{"compound": "C16H10", "space_group": "P21/c", "method": "r2SCAN+rVV10 shifted to the HSE06 gap", "refractive index at 589 nm at 13° to the c axis": 1.61, "refractive index n_b at 589 nm": 2.43, "principal refractive index at 589 nm (26° from a)": 2.68}
{"compound": "Rb3La2DySe6", "space_group": "C2/m", "method": "r2SCAN+rVV10 shifted to the HSE06 gap", "index of refraction at 589 nm for light polarized perpendicular to the ab-plane": 2.28, "refractive index n_b at 589 nm": 2.43, "n_a(589 nm)": 2.43}
{"compound": "Br2 Hg1 N2", "space_group": "C2/m, #12", "method": "r2SCAN+rVV10 shifted to the HSE06 gap", "refractive index at 589 nm at 7° to the c axis": 1.80, "refractive index n_b at 589 nm": 1.80, "refractive index at 589 nm nearly normal to the bc plane": 2.08}
{"compound": "Bi2 O12 S3", "space_group": "C2/c, #15", "method": "r2SCAN shifted to the HSE06 gap+SOC", "refractive index at 589 nm at 37° to the c axis": 1.83, "refractive index n_b at 589 nm": 1.86, "principal refractive index at 589 nm (49° from a)": 1.89}
{"compound": "Mg2P2Se6", "space_group": "R-3", "method": "r2SCAN+rVV10 shifted to the HSE06 gap", "refractive index perpendicular to the c axis at 589 nm": 2.81, "refractive index at 589 nm for light polarized along c": 2.40}
{"compound": "C4H13NO6P2Zn", "space_group": "P-1", "method": "r2SCAN+rVV10 shifted to the HSE06 gap", "refractive index at 589 nm in a direction 41° from the b axis": 1.59, "principal refractive index at 589 nm (45° from a)": 1.61, "refractive index at 589 nm at 35° to the c axis": 1.61}
{"compound": "CuSiF6", "space_group": "P-1", "method": "r2SCAN shifted to the HSE06 gap", "refractive index at 589 nm in a direction 58° from the b axis": 1.40, "refractive index at 589 nm in a direction 37° from the b axis": 1.44, "principal refractive index at 589 nm (43° from a)": 1.45}
{"compound": "Br3 Mo1 O1", "space_group": "P2₁/c, #14", "method": "r2SCAN+U+rVV10 shifted to the HSE06 gap", "refractive index at 589 nm nearly normal to the bc plane": 2.69, "refractive index at 589 nm at 4° to the c axis": 3.14, "refractive index n_b at 589 nm": 3.21}
{"compound": "F6 Na1 Pu1 Rb1", "space_group": "P3̄1c, #163", "method": "r2SCAN shifted to the HSE06 gap", "refractive index perpendicular to the c axis at 589 nm": 1.42, "refractive index at 589 nm for light polarized along c": 1.39}
{"compound": "Cd1 Np1 O6 Sc1", "space_group": "P3̄1c, #163", "method": "r2SCAN shifted to the HSE06 gap+SOC", "refractive index perpendicular to the c axis at 589 nm": 2.35, "refractive index at 589 nm for light polarized along c": 2.13}
{"compound": "Mo2 Se2 Te4 W1", "space_group": "P3m1, #156", "method": "r2SCAN+rVV10 shifted to the HSE06 gap", "refractive index perpendicular to the c axis at 589 nm": 5.02, "refractive index at 589 nm for light polarized along c": 3.78}
{"compound": "Bi1 Cd1 Cl1 Se2", "space_group": "C2/m, #12", "method": "r2SCAN+rVV10 shifted to the HSE06 gap", "refractive index at 589 nm at 34° to the c axis": 2.98, "principal refractive index at 589 nm (32° from a)": 3.50, "refractive index n_b at 589 nm": 3.63}
{"compound": "Ca2LaAgTe4", "space_group": "P2/m", "method": "r2SCAN+rVV10 shifted to the HSE06 gap", "refractive index at 589 nm at 50° to the c axis": 3.10, "refractive index n_b at 589 nm": 3.10, "principal refractive index at 589 nm (30° from a)": 3.15}
{"compound": "Cl6 Sr1 Tl1 Y1", "space_group": "P3̄1c, #163", "method": "r2SCAN+rVV10 shifted to the HSE06 gap", "refractive index perpendicular to the c axis at 589 nm": 1.78, "refractive index at 589 nm for light polarized along c": 1.75}
{"compound": "C17H15BrOS", "space_group": "P21", "method": "r2SCAN+rVV10 shifted to the HSE06 gap", "principal refractive index at 589 nm (39° from a)": 1.68, "refractive index n_b at 589 nm": 1.91, "refractive index at 589 nm at 30° to the c axis": 2.38}
{"compound": "C12H9Br2IN2Zn", "space_group": "P-1", "method": "r2SCAN+rVV10 shifted to the HSE06 gap", "principal refractive index at 589 nm (17° from a)": 1.73, "refractive index at 589 nm in a direction 31° from the b axis": 2.00, "refractive index at 589 nm at 39° to the c axis": 2.65}
{"compound": "Hf1 La1 O6 Sb1", "space_group": "P312, #149", "method": "r2SCAN shifted to the HSE06 gap", "refractive index perpendicular to the c axis at 589 nm": 1.95, "refractive index at 589 nm for light polarized along c": 1.89}
{"compound": "Ca6 Cl3 N1 P2", "space_group": "C2/m, #12", "method": "r2SCAN shifted to the HSE06 gap", "index of refraction at 589 nm for light polarized perpendicular to the ab-plane": 2.28, "refractive index n_b at 589 nm": 2.39, "n_a(589 nm)": 2.39}
{"compound": "Li1 Mn1 Ni1 O4", "space_group": "Imma, #74", "method": "r2SCAN+U shifted to the HSE06 gap", "n_a(589 nm)": 2.66, "refractive index n_b at 589 nm": 2.65, "refractive index at 589 nm for light polarized along c": 2.52}
{"compound": "Au2 Cs2 S1 Se1", "space_group": "Amm2, #38", "method": "r2SCAN+rVV10 shifted to the HSE06 gap", "n_a(589 nm)": 2.46, "refractive index n_b at 589 nm": 2.03, "refractive index at 589 nm for light polarized along c": 2.33}
{"compound": "Tb4GaSbS9", "space_group": "Aea2", "method": "r2SCAN shifted to the HSE06 gap", "n_a(589 nm)": 2.92, "refractive index n_b at 589 nm": 2.85, "refractive index at 589 nm for light polarized along c": 2.76}
{"compound": "Cm₂O₂Se", "space_group": "P3̄m1, #164", "method": "r2SCAN shifted to the HSE06 gap", "refractive index perpendicular to the c axis at 589 nm": 2.48, "refractive index at 589 nm for light polarized along c": 2.53}
{"compound": "Br6 Cs1 Mn1 Sm1", "space_group": "P312, #149", "method": "r2SCAN+U+rVV10 shifted to the HSE06 gap", "refractive index perpendicular to the c axis at 589 nm": 1.79, "refractive index at 589 nm for light polarized along c": 1.77}
{"compound": "Ag1 La1 Te2", "space_group": "P2/m, #10", "method": "r2SCAN+rVV10 shifted to the HSE06 gap", "principal refractive index at 589 nm (31° from a)": 3.50, "refractive index at 589 nm at 29° to the c axis": 3.68, "refractive index n_b at 589 nm": 3.69}